Calculated properties

Ru(cymene) adsorbed on Ru(10-11), cymene: p-cymene; optB88-vdW//rev-vdW-DF2 (remark: the same calculation in rev-vdW-DF2 missed its lab check); energy of formation from Ru(s), CH4(g) and H2(g) 6.64 eV
C(CH2CH3)CH2CHCHCHCH ring adsorbed on Mo(111); rev-vdW-DF2 (remark: this method missed its lab check); formation energy (reference species: CH4(g), H2(g)) 5.41 eV
CHCHC adsorbed on Rh(111) precovered with 4.0 C per nm², 1.01 nm² cell; RPBE//rev-vdW-DF2 (remark: the same calculation in rev-vdW-DF2 missed its lab check on clean surfaces; the layer rearranges into a higher form than its reference, and a lower one may exist); formation energy (reference species: CH4(g), H2(g)) 4.81 eV; E_ads − E_ads(clean surface), positive if weaker 0.58 eV
interstitial F in a-InGaZnO4 at a reduced density of 5.24 g/cm³, fluoride site at q = -1, F–Zn bond lengths 1.96 and 2.07 Å, Fermi level at the CBM, referenced to ½F2; DFT (r2SCAN) (remark: a learned potential made the glass; not checked against measurements; one site in one model); energy of formation for charge state -1 -3.43 eV